First-principles data

[DFT (r2SCAN)] YPd2In2 (P4/nmm, #129): density of states at the Fermi level = 0.52 per eV per atom
[DFT (r2SCAN)] RhPd2Cu (R3m, #160): density of states at the Fermi level = 1.04 per eV per atom
[DFT (r2SCAN)] ScAuAl (P-62c, #190): density of states at the Fermi level = 0.40 per eV per atom
[DFT (r2SCAN)] Nb32N3 (P2/m, #10): density of states at the Fermi level = 0.91 per eV per atom
[DFT (r2SCAN)] SrTcPH (P4/nmm): density of states at the Fermi level = 0.42 per eV per atom
[r2SCAN+rVV10] Zr3TaSe8 (R-3m, #166): density of states at the Fermi level = 0.34 per eV per atom
[DFT (r2SCAN)] Ni4Cu2Zn (C2/m): density of states at the Fermi level = 0.72 per eV per atom
[DFT (r2SCAN)] CoPt6Ge (Fmmm, #69): density of states at the Fermi level = 0.67 per eV per atom